gas-phase electron-impact dissociative ionization LaCl3(AsH3) + e⁻ → Cl⁺ + LaCl2(AsH3) + 2e⁻ by ωB97M-V//ωB97X-D3(BJ) (remark: not checked against measurements) → Eth (thermochemical, 0 K) 18.56 eV
Si in Fd-3m, recoiling Si atom, bonded to 4 Si, 144-atom cell at 0 K, kicked along [0.84 -0.49 -1], 15° from pointing at a bonded neighbour, on a line that passes 0.6 Å from the Si atom 2.3 Å ahead, one trajectory after a recoil of 14.3 eV by r²SCAN molecular dynamics → time at which the potential energy reaches its maximum 89.9 fs, distance between the recoiling atom and its original site at the time of maximum PE 1.53 Å, minimum Si–Si distance reached in the cell 1.66 Å
brookite TiO2:Si (1 Si_Ti in 16 f.u.), fully optimized at 0 GPa by DFT-LDA (remark: the same calculation in r2SCAN+rVV10 missed its lab check; these methods wrongly put other TiO2 phases below rutile; the brookite cell's phonons weren't tested) → total energy referenced to the rutile polymorph -25.4 meV per formula unit
low-density non-crystalline InGaZnO4 (mass density 5.53 g/cm³), O atom (neighbours Zn at 2.04 Å (which has 4 O), In at 2.17 Å (5 O), In at 2.22 Å (5 O), In at 2.30 Å (4 O); 2.48 Å from the defect) at an O vacancy (charge +1; the missing O was bonded to 3 In; nearest metals In at 2.1 Å, In at 2.3 Å, In at 2.4 Å, Ga at 3.6 Å and Zn at 3.7 Å) by r²SCAN (remark: not checked against measurements; a learned potential made the glass; this form is never the stable one in HSE06) → isotropic component of the ¹⁷O hyperfine tensor -96.0 MHz, principal value of A(¹⁷O) with the smallest magnitude -84.0 MHz, principal ¹⁷O HFCC (middle in magnitude) -84.0 MHz, largest-magnitude principal component of the oxygen-17 hyperfine interaction -119 MHz